| Crystal | Case | Functional | Remark | Result |
|---|---|---|---|---|
| a-InGaZnO4 (cooling rate 270 K/ps) | O atom (bonded to 2 In and 1 Ga at 1.83 to 2.17 Å), quenched structure 8, no defects | HSE06 on r²SCAN geometries | such values missed their lab check; a learned potential made the glass | quadrupole coupling C_Q of ¹⁷O 5.40 MHz |
| amorphous In-Ga-Zn oxide (In:Ga:Zn = 2:1:1) | O atom (bonded to 2 In and 2 Zn; 3.89 Å from the defect) at an O vacancy (charge +2; the missing O was bonded to 2 In and 1 Ga; nearest metals In at 2.2 Å, Ga at 2.7 Å, Zn at 2.7 Å, In at 2.7 Å and Zn at 3.0 Å) | LAK on r²SCAN geometries | such values missed their lab check; a learned potential made the glass; the sign means little, as η is near 1 | quadrupole coupling C_Q of ¹⁷O -3.38 MHz |
| amorphous In-Ga-Zn-O (In:Ga:Zn = 4:2:3) | O atom (bonded to 2 In and 1 Zn at 1.90 to 2.17 Å), quenched structure 4, no defects | DFT (r2SCAN) | such values missed their lab check; a learned potential made the glass | quadrupole coupling C_Q of ¹⁷O 6.19 MHz; field-gradient asymmetry η 0.33 |
| amorphous In-Ga-Zn-O (In:Ga:Zn = 3:1:1) | O atom (bonded to 2 In and 1 Ga; 3.44 Å from the defect) at an O vacancy (charge 0; the missing O was bonded to 2 In and 2 Zn; nearest metals In at 1.7 Å, Zn at 2.1 Å, In at 2.2 Å, Zn at 2.6 Å and Ga at 3.2 Å) | DFT (r2SCAN) | such values missed their lab check; a learned potential made the glass | quadrupole coupling C_Q of ¹⁷O 3.75 MHz; field-gradient asymmetry η 0.34 |
| amorphous indium-zinc oxide (1:1 In:Zn) | O atom (bonded to 2 In and 2 Zn at 1.98 to 2.11 Å), quenched structure 2, no defects | DFT (r2SCAN) | such values missed their lab check; a learned potential made the glass | quadrupole coupling C_Q of ¹⁷O 2.34 MHz; field-gradient asymmetry η 0.78 |
| amorphous In-Ga-Zn-O (In:Ga:Zn = 2:1:3) | O atom (bonded to 2 In and 2 Zn; 3.01 Å from the defect) at an O vacancy (charge +2; the missing O was bonded to 1 In, 1 Ga and 2 Zn; nearest metals Zn at 2.1 Å, Zn at 2.2 Å, In at 2.4 Å, Ga at 2.5 Å and In at 3.0 Å) | DFT (r2SCAN) | such values missed their lab check; a learned potential made the glass | quadrupole coupling C_Q of ¹⁷O 2.84 MHz; field-gradient asymmetry η 0.62 |
| amorphous gallium-zinc oxide (1:5 Ga:Zn) | O atom (bonded to 1 Ga and 3 Zn at 1.86 to 2.23 Å), quenched structure 2, no defects | DFT (r2SCAN) | such values missed their lab check; a learned potential made the glass | quadrupole coupling C_Q of ¹⁷O -1.46 MHz; field-gradient asymmetry η 0.63 |
| amorphous indium-gallium oxide (1:1 In:Ga) | O atom (bonded to 2 In and 2 Ga at 1.86 to 2.37 Å), quenched structure 4, no defects | DFT (r2SCAN) | such values missed their lab check; a learned potential made the glass | quadrupole coupling C_Q of ¹⁷O 3.08 MHz; field-gradient asymmetry η 0.83 |